Simulation summary

- ThRhSn (P-62m, no. 189): r2SCAN mean atomic volume 22.6 A^3/atom
- LiInSe2 (Pna21): r2SCAN+rVV10 mean atomic volume 26.0 A^3/atom